{"compound": "Ag at the Σ5 (210)[001] symmetric tilt grain boundary in bcc Mo", "system": "one solute atom per 0.89 nm²", "method": "DFT (r2SCAN)", "remark": "this method missed its lab check", "E_seg at the most favorable segregation site, relative to a substitutional site in bulk Mo (negative if bound) [eV]": -1.20}